DFT results

When the (111) surface of Sc6In2O [Fm-3m] (5.1 Å film) is calculated with HSE06 hybrid DFT (remark: doubtful: it includes the strain energy of another functional's geometry), the surface energy σ is 1.23 J m⁻². We ran r2SCAN meta-GGA on a rhombohedral HfV3C4(11-20) slab [R-3m, #166] (film thickness 7.5 Å) and found that its surface energy σ is 3.10 J m⁻².